First-principles data

Within HSE06, V_In near the Al<sub>2</sub>O<sub>3</sub>/In<sub>0.5</sub>Ga<sub>0.5</sub>As(001) interface (As-terminated In<sub>0.5</sub>Ga<sub>0.5</sub>As) (2.3 Å into In<sub>0.5</sub>Ga<sub>0.5</sub>As from interface 2, lower As-terminated (001) In<sub>0.5</sub>Ga<sub>0.5</sub>As against Al<sub>2</sub>O<sub>3</sub>, site bonded to 4 As) (remark: one site in one model; this method missed its lab check) is found to have a one third of the trace of the 75As hyperfine tensor A, atom with the most spin, charge state -2 of -26.1 MHz.